compound, space group, system, method, result, expt.
orthorhombic IrMoO5, Amm2, under biaxial strain of -0.8% in the (001) plane, PBEsol, "near-Fermi-level density of states (DOS, window half-width ≈ 0.2 eV) 0.260 states/eV per atom; ⟨σ∥⟩ (tension positive) -4.826 GPa", -
rhombohedral LiBiO2, R-3m, -, PBE, calculated bandgap energy 1.20 eV, -
zinc-blende CdSe, F-43m, -, AM05, shear modulus (VRH average) 15.98 GPa; Hill-averaged Young's modulus 43.23 GPa; elastic constant C11 61.20 GPa; elastic constant C12 42.73 GPa; elastic constant C44 23.08 GPa, "CdSe (F-43m): Young's modulus 53 GPa (film, on GaSb (211)B substrate, nanoindentation); CdSe (P63mc): shear modulus 15.3 GPa"
rhombohedral GeSi2N4, R3m, uniaxially strained by -3% along [0001], PBE, static εr 13.4, -